hybrid DFT (HSE06) predicts that Mg diffusing interstitially in wurtzite ZnO (path: the lowest for long-range travel within one plane, charge +2) (remark: not checked against measurements) has an activation energy for migration of 0.97 eV.
optB86b-vdW on r2SCAN geometries gives Ti migration by the vacancy mechanism in Ti2CN [I41/amd] (an ordered alloy, self-diffusion) (remark: not checked against measurements; activation energies built on it missed their lab check) an E_m (3D) of 4.56 eV.
hybrid DFT (HSE06) gives vanadium diffusing interstitially in ferroelectric orthorhombic HfO2 (path: the lowest for long-range travel along one line, charge +2) (remark: depends on the cell's size; not checked against measurements) an activation energy for migration of 3.13 eV and a pressure derivative of the migration barrier, dE_m/dP of -3.6 Å3.
DFT (r2SCAN) predicts that H diffusing interstitially in fluorite-type CoSi2 [Fm-3m, No. 225] (path: the lowest for long-range travel) (remark: not checked against measurements) has an activation energy for migration of 0.20 eV, a pressure derivative of the migration barrier, dE_m/dP of 1.2 Å3, a strain derivative of the migration barrier for biaxial strain in the (001) plane (tensile positive), minimum over orientations of -81 meV/%, a strain derivative of the migration barrier for biaxial strain in the (001) plane (tensile positive), maximum over orientations of 128 meV/%, a minimum strain derivative of the migration barrier over orientations, uniaxial stress along [100] (tensile strain positive) of -91 meV/% and a maximum strain derivative of the migration barrier over orientations, uniaxial stress along [100] (tensile strain positive) of 40 meV/%.